{"compound": "Cu atom inserted into amorphous Sc2O3", "system": "charge +2 e, most stable site in each amorphous cell, cell-averaged", "method": "DFT-r2SCAN", "remark": "a learned potential made the glass", "Cu Bader charge [e]": 1.06, "net magnetic moment (spin) [μB]": 1}
{"compound": "amorphous In-Ga-Zn-O (In:Ga:Zn = 5:1:6)", "system": "Zn atom (bonded to 4 O; to 5 O without the defect; 3.91 Å from the defect) at interstitial H (charge +1; as a hydroxyl; nearest metals Zn at 2.5 Å, Zn at 2.6 Å, In at 2.7 Å, In at 3.0 Å and Zn at 3.3 Å)", "method": "DFT-r2SCAN", "remark": "such values missed their lab check; a learned potential made the glass", "C_Q (e²qQ/h) of ⁶⁷Zn [MHz]": 23.0, "ηQ": 0.88}